compound, space group, system, theory, result
TiAl3-type Pd3In, -, "substitutional Au on the Pd site (Au_Pd) (site 1 of 2), 1 out of 24", r2SCAN meta-GGA, substitution energy 0.1 eV
Fe2Pt4Ni3, C2/m, -, PET-OMat-S (machine-learned potential), formation energy -0.2 eV per atom